- tephroite (dimanganese silicate), (100) surface plane, top layer Mn, then 2 O: r2SCAN+U filled surface states above valence top 0.26 eV, empty surface states below conduction bottom 0.18 eV, tensile surface stress averaged over directions -1.3 N/m